Computed values

| formula | case | functional | remark | oxygen-17 quadrupolar coupling C_Q [MHz] | quadrupolar asymmetry parameter η$_Q$ |
|---|---|---|---|---|---|
| reduced-density amorphous InGaZnO$_4$ (ρ = 4.75 g cm⁻³) | O atom (neighbours Zn at 1.92 Å (which has 3 O), Zn at 2.02 Å (4 O), Zn at 2.11 Å (4 O), In at 2.12 Å (5 O); 3.0 Å from the defect) at an O vacancy holding one H (charge +1; as H on metal; the missing O was bonded to 1 Ga and 2 Zn; nearest metals Ga at 1.8 Å, Zn at 2.1 Å, Zn at 2.8 Å, In at 3.1 Å and Ga at 3.7 Å) | HSE06 on r²SCAN geometries | such values missed their lab check; a learned potential made the glass | -1.82 | 0.64 |